First-principles data

InGaZnO4 in a low-density amorphous state at 4.75 g/cm³, O atom (bonded to 2 Ga and 1 Zn; 2.93 Å from the defect) at interstitial H (charge -1; as H on metal; nearest metals Ga at 1.6 Å, In at 2.3 Å, Zn at 2.7 Å, Ga at 3.0 Å and Ga at 3.0 Å) / r²SCAN (remark: such values missed their lab check; a learned potential made the glass; usually not the lowest form at this charge; includes a lasting rearrangement of the glass) / nuclear quadrupole coupling constant C_Q of ¹⁷O: -5.58 MHz / η (EFG): 0.81